Simulation summary

ScTaSi₂O₈ (I-4m2)
functional: r²SCAN
remark: without LO-TO splitting
highest Γ-point phonon frequency: 1048 cm-1

Tb₂Co₂I (P6₃/mmc)
functional: r²SCAN
Tb-projected ⟨ω_ph⟩: 90 cm-1
Co-projected ⟨ω_ph⟩: 175 cm-1
I-projected ⟨ω_ph⟩: 82 cm-1